LDA predicts that ZrNbAl2Ga2 (Imm2) has a density of states within about 0.4 eV of the Fermi level of 0.364 states/eV per atom and an energy of mixing from ZrNbAl4 and ZrNbGa4 in the F-43m structure of -37.63 meV/atom.
HSE06 gives rhombohedral KNbO₃ (R3m, no. 160) a calculated smallest direct gap of 4.837 eV.
PBEsol gives MgBe5S2Te4 (P3m1) a calculated band gap of 0.51 eV.
SevenNet-l3i5 (machine-learned potential) gives tetragonal PbSnSe₂ (P4/mmm, no. 123) a volume of 29.0 Å³ per atom.
evGW0@r2SCAN predicts that GaAl2Sb3 (P3m1) (at 6 GPa) has a calculated smallest direct gap of 1.826 eV.
PBEsol gives rhombohedral RbInS₂ (R-3m, no. 166) an elastic constant C13 of 28.06 GPa, an elastic constant C33 of 84.13 GPa, an elastic constant C44 of 24.76 GPa, a Poisson's ratio (Hill average) of 0.286, a longitudinal speed of sound in a polycrystal of 4.238 km/s and a transverse speed of sound in a polycrystal of 2.321 km/s.
PET-OMat-S (machine-learned potential) predicts that In4PSb3 (P3m1) (remark: without LO-TO splitting) has a highest zone-center phonon frequency of 275 cm⁻¹.
PET-OMAD-S (machine-learned potential) gives trigonal ordered Mg₀.₅Zn₀.₅S₀.₇₅Te₀.₂₅ (P3m1, no. 156) a bulk modulus of 56 GPa.